Calculated properties

When the reaction Si-O + HF → Si-F + H-O of one molecule with one Si-O bond in amorphous Si28B6P4O75 (BPSG, 3 B : 2 P : 14 Si) (transition structure for scission of a representative 1.61 Å bond in a 150° Si–O–Si bridge, target Si bound to 4 O, departing O to 2 Si) is calculated with r2SCAN+rVV10 (remark: the glass is a bond-switching model), the Bader effective charge of the Si being attacked is 3.28 e, the partial charge (Bader) on the leaving O is -1.55 e, the Bader effective charge of the F atom originating from the molecule is -0.81 e and the transferred-H Bader charge is 0.69 e.
When the reaction Si-H + CH3OH → Si-OCH3 + H2 of one molecule with one Si-H bond in hydrogenated amorphous silicon nitride (SiN:H) with 20% H (modelled as Si44N62H26) (at one 1.49 Å bond picked for a low product, with the attacked Si bonded to 1 H and 3 N, and the leaving H to 1 Si, at the transition state) is calculated with r2SCAN+rVV10 (remark: the glass is a bond-switching model), the Bader effective charge of the Si being attacked is 3.06 e, the partial charge (Bader) on the leaving H is -0.56 e, the Bader effective charge of the O atom originating from the molecule is -1.31 e and the transferred-H Bader charge is 0.51 e.
We ran r2SCAN+rVV10 on the reaction Si-O + HF → Si-F + H-O of one molecule with one Si-O bond in amorphous SiO2 with one OH group to six Si (modelled as Si36O75H6) (at one 1.64 Å bond picked for a low transition state, with the attacked Si bonded to 4 O, and the leaving O to 2 Si at an angle of 120° to the bond, before the molecule comes) (remark: the glass is a bond-switching model) and found that its Bader effective charge of the Si being attacked is 3.26 e and its partial charge (Bader) on the leaving O is -1.63 e.
We ran r2SCAN+rVV10 on the reaction Si-N + NH3 → Si-NH2 + H-N of one molecule with one Si-N bond in SiN:H (Si-rich, amorphous, H content 13 at.%, model Si52N56H16) (at one 1.78 Å bond picked as typical, with the attacked Si bonded to 3 N and 1 Si, and the leaving N to 3 Si at angles of 116° and 122° to the bond, in the product) (remark: the glass is a bond-switching model; the attacked bond doesn't fully break) and found that its Bader effective charge of the Si being attacked is 2.57 e, its partial charge (Bader) on the leaving N is -1.99 e, its Bader effective charge of the N atom originating from the molecule is -1.49 e and its transferred-H Bader charge is 0.43 e.
We ran r2SCAN+rVV10 on the reaction Si-N + HCl → Si-Cl + H-N of one molecule with one Si-N bond in Si40O40N18C10H14 model of amorphous SiOCN with 11 at.% hydrogen (at one 1.75 Å bond picked for a low product, with the attacked Si bonded to 2 O and 2 N, and the leaving N to 3 Si at angles of 125° and 126° to the bond, at the transition state) (remark: the glass is a bond-switching model; the highest of 2 saddles) and found that its Bader effective charge of the Si being attacked is 3.11 e, its partial charge (Bader) on the leaving N is -2.01 e, its Bader effective charge of the Cl atom originating from the molecule is -0.75 e and its transferred-H Bader charge is 0.46 e.
When the reaction Si-O + HF → Si-F + H-O of one molecule with one Si-O bond in Si30C10O55H30 model of organosilicate glass (SiCOH) with a methyl-to-silicon ratio of 1:3 (for one 1.61 Å bond taken as typical, leaving O linking 2 Si at 132°, attacked Si 4-fold coordinated by O, before uptake of the gas molecule) is calculated with r2SCAN+rVV10 (remark: the glass is a bond-switching model), the Bader effective charge of the Si being attacked is 3.27 e and the partial charge (Bader) on the leaving O is -1.63 e.
We ran r2SCAN+rVV10 on the reaction Si-O + NH3 → Si-NH2 + H-O of one molecule with one Si-O bond in amorphous Si36F8O68 representing fluorosilicate glass (SiOF) with 7 at.% F (in the reactant complex for cleavage of one typical Si–O bond (length 1.62 Å, Si–O–Si angle 141°, Si center bound to 4 O, departing O to 2 Si)) (remark: the glass is a bond-switching model) and found that its Bader effective charge of the Si being attacked is 3.27 e, its partial charge (Bader) on the leaving O is -1.63 e, its Bader effective charge of the N atom originating from the molecule is -1.20 e and its transferred-H Bader charge is 0.40 e.
We ran r2SCAN+rVV10 on the reaction Si-O + HBr → Si-Br + H-O of one molecule with one Si-O bond in glassy Si2N2O (selected typical bond: 1.64 Å, target Si coordination: 1 O and 3 N, leaving O coordination: 2 Si, bond angle at that O: 126°, reported for the transition state) (remark: a learned potential made the glass; the highest of 2 saddles) and found that its Bader effective charge of the Si being attacked is 2.87 e, its partial charge (Bader) on the leaving O is -1.46 e, its Bader effective charge of the Br atom originating from the molecule is -0.61 e and its transferred-H Bader charge is 0.64 e.
We ran r2SCAN+rVV10 on the reaction Si-H + HCl → Si-Cl + H2 of one molecule with one Si-H bond in amorphous Si40C44H60 (SiC:H, [H] = 42 at.%) (at one 1.49 Å bond picked for a low transition state, with the attacked Si bonded to 1 H and 3 C, and the leaving H to 1 Si, with the molecule beside it, before it reacts) (remark: the glass is a bond-switching model) and found that its Bader effective charge of the Si being attacked is 2.72 e, its partial charge (Bader) on the leaving H is -0.66 e, its Bader effective charge of the Cl atom originating from the molecule is -0.40 e and its transferred-H Bader charge is 0.34 e.
When the reaction Si-O + H2O → Si-OH + H-O of one molecule with one Si-O bond in amorphous organosilicate dielectric (SiCOH) averaging 0.67 methyl groups per silicon atom (simulated as Si27C18O45H54) (molecular precursor state at one 126° Si–O–Si bridge selected for a low transition state, bond to be broken 1.63 Å, 4 O on the attacked Si, 2 Si on the leaving O) is calculated with r2SCAN+rVV10 (remark: the glass is a bond-switching model), the Bader effective charge of the Si being attacked is 3.26 e, the partial charge (Bader) on the leaving O is -1.64 e, the Bader effective charge of the O atom originating from the molecule is -1.26 e and the transferred-H Bader charge is 0.62 e.
We ran r2SCAN+rVV10 on the reaction Si-O + HF → Si-F + H-O of one molecule with one Si-O bond in amorphous SiOₓ with x = 1.5 (modelled as Si44O66) (at one 1.66 Å bond picked for a low transition state, with the attacked Si bonded to 3 O and 1 Si, and the leaving O to 2 Si at an angle of 121° to the bond, at the transition state) (remark: the glass is a bond-switching model; the highest of 2 saddles) and found that its Bader effective charge of the Si being attacked is 2.35 e, its partial charge (Bader) on the leaving O is -1.57 e, its Bader effective charge of the F atom originating from the molecule is -0.80 e and its transferred-H Bader charge is 0.69 e.
When the reaction Si-CH3 + H2 → Si-H + CH4 of one molecule with one Si-CH3 bond in organosilicate glass (SiCOH) with one methyl group to each Si (modelled as Si22C22O33H66) (at one 1.84 Å bond picked as typical, with the attacked Si bonded to 3 O and 1 C, and the leaving C to 3 H and 1 Si at angles of 111°, 111° and 111° to the bond, before the molecule comes) is calculated with r2SCAN+rVV10 (remark: the glass is a bond-switching model), the Bader effective charge of the Si being attacked is 3.16 e and the partial charge (Bader) on the leaving C is -0.76 e.
We ran r2SCAN+rVV10 on the reaction Si-C + NH3 → Si-NH2 + H-C of one molecule with one Si-C bond in Si42C10O64 model of amorphous silicon oxycarbide containing 9 at.% carbon and no hydrogen (at one 1.97 Å bond picked as typical, with the attacked Si bonded to 3 O and 1 C, and the leaving C to 4 Si at angles of 100°, 110° and 111° to the bond, before the molecule comes) (remark: the glass is a bond-switching model) and found that its Bader effective charge of the Si being attacked is 3.12 e and its partial charge (Bader) on the leaving C is -2.72 e.
We ran r2SCAN+rVV10 on the reaction Si-O + H2O → Si-OH + H-O of one molecule with one Si-O bond in amorphous Na2Si2O5 (at one 1.57 Å bond picked for a low transition state, with the attacked Si bonded to 4 O, and the leaving O to 1 Si and 3 Na at angles of 92°, 100° and 147° to the bond, before the molecule comes) (remark: a learned potential made the glass) and found that its Bader effective charge of the Si being attacked is 3.22 e and its partial charge (Bader) on the leaving O is -1.61 e.
We ran r2SCAN+rVV10 on the reaction Si-CH3 + HF → Si-F + CH4 of one molecule with one Si-CH3 bond in amorphous SiCN:H dielectric whose H atomic fraction is 39% (represented by Si36N22C28H54) (pristine host without the molecule, one typical scissile bond (1.87 Å), target Si bearing 2 N and 2 C, leaving-group C attached to 3 H and 1 Si at 107°, 111° and 115° to the scissile bond) (remark: the glass is a bond-switching model) and found that its Bader effective charge of the Si being attacked is 2.91 e and its partial charge (Bader) on the leaving C is -0.72 e.
We ran r2SCAN+rVV10 on the reaction Si-O + NH3 → Si-NH2 + H-O of one molecule with one Si-O bond in amorphous Si4O5N2 (at one 1.61 Å bond picked as typical, with the attacked Si bonded to 3 O and 1 N, and the leaving O to 2 Si at an angle of 131° to the bond, at the transition state) (remark: a learned potential made the glass; the attacked bond doesn't fully break) and found that its Bader effective charge of the Si being attacked is 3.21 e, its partial charge (Bader) on the leaving O is -1.55 e, its Bader effective charge of the N atom originating from the molecule is -1.60 e and its transferred-H Bader charge is 0.65 e.